{"formula": "monoclinic AlF6Na3", "sg": "P21/c", "xc": "r²SCAN", "volumetric mass density [g/cm^3]": 3.10, "E_compound − E_competing phases [meV atom⁻¹]": 34, "E_coh [eV atom⁻¹]": 4.58, "measured": "density 2.97 g/cm³ (cryolite, 298 K)"}
{"formula": "rhombohedral Ho2O6Sr3", "sg": "R-3c", "xc": "HSE06", "remark": "4f moments left out", "net magnetization [μB/atom]": 0.00}
{"formula": "tetragonal AcAs2Mn2", "sg": "I4/mmm", "xc": "r²SCAN", "maximum atomic magnetic moment μ_max [μB]": 3.82, "magnetisation μ0M [T]": 0.00, "abs(P(EF)) [%]": 0.0, "energy gain of the FM state over the most stable alternative spin configuration [meV per magnetic atom]": -252}
{"formula": "monoclinic Ba2CeO6Zr", "sg": "C2/m", "xc": "r2SCAN+U", "formation enthalpy [eV atom⁻¹]": -3.57}